{"formula": "Mo diffusion in Ru (bulk)", "xc": "PBEsol", "remark": "the same calculation in r2SCAN missed its lab check", "migration barrier of the pair of substitutional Mo and a vacancy on Ru sites [eV]": 2.52}